Calculated properties

With r²SCAN, we obtain for Mg5Cu (space group P4/mmm) a mean atoms-in-molecules (AIM) charge on Mg of 0.46 e and a mean atoms-in-molecules (AIM) charge on Cu of -2.29 e. Calculations on C16H12N2O5 (space group P-1, triclinic) with r2SCAN+rVV10 yield a mean atoms-in-molecules (AIM) charge on C of 0.22 e, a mean atoms-in-molecules (AIM) charge on H of 0.17 e, a mean atoms-in-molecules (AIM) charge on O of -0.91 e and a mean atoms-in-molecules (AIM) charge on N of -0.50 e.